DFT results

Crystal; Symmetry; System; Functional; Remark; Result
InGa3Al3As7; R3m; neutral arsenic antisite on the aluminum site (site 3 of 3), 42-atom cell, from the pure elements; DFT-HSE06; doubtful: it includes the strain energy of another functional's geometry; defect formation enthalpy ΔH_f 2.73 eV
SrGaAlSe4; P4/nbm; (101) surface, 7.2 Å film; DFT-r2SCAN; -; specific surface energy 0.62 J m-2
KVCl6; F-43m; -; DFT-PBEsol; -; "Hill-averaged Poisson ratio 0.356; longitudinal sound velocity v_l (polycrystalline) 2.387 km s⁻¹; transverse elastic wave velocity in the polycrystal 1.127 km s⁻¹; Debye temperature from elastic wave velocities 124.9 K"
CsCo2Se2; I4/mmm; I substituting for Se, 1 in 10; BEEF-vdW; doubtful: it includes the strain energy of another functional's geometry; energy of substitution 1.01 eV